{"compound": "the gas-phase reaction HfCl4 + NH3 → HfCl3(NH2) + HCl", "method": "transition-state theory on ωB97M(2)//PBE0-D3(BJ)", "remark": "not checked against measurements; the saddle lies below the separated products; the barrier from the reactants' complex may be much higher", "log10(k_obs/s⁻¹) under pseudo-first-order conditions, 100 Pa co-reactant, 200 °C": -4.9, "log10(k_obs/s⁻¹) under pseudo-first-order conditions, 100 Pa co-reactant, 300 °C": -3.4, "log10(k_obs/s⁻¹) under pseudo-first-order conditions, 100 Pa co-reactant, 400 °C": -2.4}
{"compound": "gas-phase reaction Rh(MeCp)(chd) + NH3 → Rh(NH2)(chd) + MeCpH", "system": "chd: 1,3-cyclohexadiene", "method": "transition-state theory on PBE0-D3(BJ)", "remark": "not checked against measurements; the saddle lies below the separated products; the barrier from the reactants' complex may be much higher", "log10(k_obs/s⁻¹) under pseudo-first-order conditions, 100 Pa co-reactant, 200 °C": -14.5, "log10(k_obs/s⁻¹) under pseudo-first-order conditions, 100 Pa co-reactant, 300 °C": -11.6, "log10(k_obs/s⁻¹) under pseudo-first-order conditions, 100 Pa co-reactant, 400 °C": -9.5}
{"compound": "gas-phase reaction Zr(OiPr)4 + NH3 → Zr(NH2)(OiPr)3 + iPrOH", "method": "transition-state theory on ωB97M-V//PBE0-D3(BJ)", "remark": "not checked against measurements; the saddle lies below the separated products; the barrier from the reactants' complex may be much higher", "log10(k_obs/s⁻¹) under pseudo-first-order conditions, 100 Pa co-reactant, 200 °C": -3.7, "log10(k_obs/s⁻¹) under pseudo-first-order conditions, 100 Pa co-reactant, 300 °C": -2.9, "log10(k_obs/s⁻¹) under pseudo-first-order conditions, 100 Pa co-reactant, 400 °C": -2.3}
{"compound": "the gas-phase reaction SiF4 + H2S → SiF3(SH) + HF", "method": "transition-state theory on r2SCAN-D4//PBE0-D3(BJ)", "remark": "not checked against measurements; the barrier from the reactants' complex may be much higher", "log10(k_obs/s⁻¹) under pseudo-first-order conditions, 100 Pa co-reactant, 200 °C": -13.4, "log10(k_obs/s⁻¹) under pseudo-first-order conditions, 100 Pa co-reactant, 300 °C": -10.5, "log10(k_obs/s⁻¹) under pseudo-first-order conditions, 100 Pa co-reactant, 400 °C": -8.4}
{"compound": "gas-phase reaction Ge(OEt)4 + NH3 → Ge(NH2)(OEt)3 + EtOH", "method": "transition-state theory on r2SCAN-D4//PBE0-D3(BJ)", "remark": "not checked against measurements; the barrier from the reactants' complex may be much higher", "log10(k_obs/s⁻¹) under pseudo-first-order conditions, 100 Pa co-reactant, 200 °C": -4.9, "log10(k_obs/s⁻¹) under pseudo-first-order conditions, 100 Pa co-reactant, 300 °C": -3.6, "log10(k_obs/s⁻¹) under pseudo-first-order conditions, 100 Pa co-reactant, 400 °C": -2.8}
{"compound": "gas-phase reaction Rh(EtCp)(chd) + NH3 → Rh(NH2)(chd) + EtCpH", "system": "chd: 1,3-cyclohexadiene", "method": "transition-state theory on ωB97M-V//PBE0-D3(BJ)", "remark": "not checked against measurements; the saddle lies below the separated products; the barrier from the reactants' complex may be much higher", "log10(k_obs/s⁻¹) under pseudo-first-order conditions, 100 Pa co-reactant, 200 °C": -16.9, "log10(k_obs/s⁻¹) under pseudo-first-order conditions, 100 Pa co-reactant, 300 °C": -13.5, "log10(k_obs/s⁻¹) under pseudo-first-order conditions, 100 Pa co-reactant, 400 °C": -11.2}
{"compound": "gas-phase reaction Ge(OEt)4 + H2S → Ge(OEt)3(SH) + EtOH", "method": "transition-state theory on PBE0-D3(BJ)", "remark": "not checked against measurements; the barrier from the reactants' complex may be much higher", "log10(k_obs/s⁻¹) under pseudo-first-order conditions, 100 Pa co-reactant, 200 °C": -4.9, "log10(k_obs/s⁻¹) under pseudo-first-order conditions, 100 Pa co-reactant, 300 °C": -3.7, "log10(k_obs/s⁻¹) under pseudo-first-order conditions, 100 Pa co-reactant, 400 °C": -2.8}
{"compound": "the gas-phase reaction SiH2I2 + H2O → SiHI2(OH) + H2", "method": "transition-state theory on PBE0-D3(BJ)", "remark": "not checked against measurements; the barrier from the reactants' complex may be much higher", "log10(k_obs/s⁻¹) under pseudo-first-order conditions, 100 Pa co-reactant, 200 °C": -11.3, "log10(k_obs/s⁻¹) under pseudo-first-order conditions, 100 Pa co-reactant, 300 °C": -8.9, "log10(k_obs/s⁻¹) under pseudo-first-order conditions, 100 Pa co-reactant, 400 °C": -7.1}
{"compound": "gas-phase reaction Sn(dmamp)2 + H2O → Sn(OH)(dmamp) + Hdmamp", "system": "dmamp: 1-dimethylamino-2-methyl-2-propoxo", "method": "transition-state theory on ωB97M-V//PBE0-D3(BJ)", "remark": "not checked against measurements; the saddle lies below the separated products; the barrier from the reactants' complex may be much higher", "log10(k_obs/s⁻¹) under pseudo-first-order conditions, 100 Pa co-reactant, 200 °C": -2.5, "log10(k_obs/s⁻¹) under pseudo-first-order conditions, 100 Pa co-reactant, 300 °C": -1.7, "log10(k_obs/s⁻¹) under pseudo-first-order conditions, 100 Pa co-reactant, 400 °C": -1.1}
{"compound": "gas-phase reaction Sn(NMe2)4 + HF → SnF(NMe2)3 + HNMe2", "method": "transition-state theory on CCSD(T)//PBE0-D3(BJ)", "remark": "not checked against measurements; the reactants first form a complex; the barrier from the reactants' complex may be much higher", "log10(k_obs/s⁻¹) under pseudo-first-order conditions, 100 Pa co-reactant, 400 °C": 6.7}
{"compound": "gas-phase reaction HfEt4 + H2O → HfEt3(OH) + C2H6", "method": "transition-state theory on CCSD(T)//PBE0-D3(BJ)", "remark": "not checked against measurements; the reactants first form a complex; the barrier from the reactants' complex may be much higher", "log10(k_obs/s⁻¹) under pseudo-first-order conditions, 100 Pa co-reactant, 200 °C": 3.3, "log10(k_obs/s⁻¹) under pseudo-first-order conditions, 100 Pa co-reactant, 300 °C": 3.0, "log10(k_obs/s⁻¹) under pseudo-first-order conditions, 100 Pa co-reactant, 400 °C": 2.8}
{"compound": "gas-phase reaction SiHCl3 + H2O → SiCl3(OH) + H2", "method": "transition-state theory on ωB97M-V//PBE0-D3(BJ)", "remark": "not checked against measurements; the barrier from the reactants' complex may be much higher", "log10(k_obs/s⁻¹) under pseudo-first-order conditions, 100 Pa co-reactant, 200 °C": -12.9, "log10(k_obs/s⁻¹) under pseudo-first-order conditions, 100 Pa co-reactant, 300 °C": -10.2, "log10(k_obs/s⁻¹) under pseudo-first-order conditions, 100 Pa co-reactant, 400 °C": -8.2}